{"formula": "WSe2: monolayer WSe2 with 2 O and 1 H added, and 1 Se removed, structure 0c6724", "xc": "PBEsol", "energy from the start [eV]": -2.61}
{"formula": "SiC: 4H-SiC with 3 C, 1 P and 1 H added, and 1 Si removed, in charge state +1, structure adf8a2", "xc": "PBEsol", "energy from the start [eV]": -0.26}
{"formula": "Si: the Si(001) surface with 1 B and 4 Cl added, structure 45ae51", "xc": "PBEsol", "energy from the start [eV]": -0.29}
{"formula": "SiO2: α-quartz with 3 C and 1 H added, and 3 Si removed, in charge state +1, structure 888a4c", "xc": "r²SCAN", "energy from the start [eV]": -11.04}
{"formula": "In2O3: In2O3 with 2 Sn added and 3 In removed, in charge state −1, structure fdb4d9", "xc": "r²SCAN", "energy from the start [eV]": -0.32}
{"formula": "HfO2: monoclinic HfO2 with 1 C and 2 N added, and 2 O removed, structure 5acec6", "xc": "PBEsol", "energy from the start [eV]": -3.41}
{"formula": "WS2: monolayer WS2 with 3 W removed, structure 1f5eae", "xc": "r²SCAN", "energy from the start [eV]": -0.10}
{"formula": "Al2O3: α-Al2O3 with 1 Al, 1 F and 2 N added, and 3 O removed, in charge state +2, structure 791a90", "xc": "PBEsol", "energy from the start [eV]": -2.52}
{"formula": "GaN: GaN with 3 N removed, in charge state +2, structure 43e512", "xc": "PBEsol", "energy from the start [eV]": -0.25}
{"formula": "TiN: the TiN(001) surface with 3 Al added and 1 N removed, structure 416516", "xc": "PBEsol", "energy from the start [eV]": 2.02}
{"formula": "Cu: the Cu(111) surface with 1 F and 2 S added, structure d7359c", "xc": "PBEsol", "energy from the start [eV]": -0.90}
{"formula": "Ge: the Ge(001) surface with 1 Cl, 1 Ge, 1 S and 2 H added, structure 1aef83", "xc": "PBEsol", "energy from the start [eV]": -2.15}
{"formula": "MgO: MgO with 2 B and 1 H added, and 3 Mg removed, in charge state −2, structure e79d63", "xc": "PBEsol", "energy from the start [eV]": 0.52}
{"formula": "AlN: AlN with 3 H added, in charge state +1, structure 0e1eaa", "xc": "PBEsol", "energy from the start [eV]": -0.84}
{"formula": "GaAs: GaAs with 2 N and 1 O added, and 1 As removed, in charge state +1, structure e61f5b", "xc": "PBEsol", "energy from the start [eV]": -0.39}
{"formula": "InP: InP with 1 Si and 2 H added, and 2 In removed, structure 6c9e5c", "xc": "PBEsol", "energy from the start [eV]": -1.26}